amorphous SiO2 with 4.1 OH per nm², reaction O-H* + Mo(cht)(CO)3 → O-Mo(CO)3(cht·H)* (Mo(cht)(CO)3 = tricarbonyl(cycloheptatriene)molybdenum) at a full inhibitor layer of bis(dimethylamino)dimethylsilane (bound by SiMe2(NMe2)2 + H* → SiC4H12N* + C2H7N; 2.1 per nm²), 1.45 nm² cell, gas at 10 Pa by transition-state theory on HSE06-D3(BJ)//r2SCAN+rVV10 (remark: not checked against measurements; one patch of a glass that a learned potential made; the product can fall back, so it assumes a further step that takes 1 s; the slab has a lower form; with estimated vibrations) → log10 of the net rate per site in s⁻¹, ignoring competing reactions (150 °C) -20.7, log10 of the net rate per site in s⁻¹, ignoring competing reactions (250 °C) -19.4, log10 of the net rate per site in s⁻¹, ignoring competing reactions (350 °C) -18.6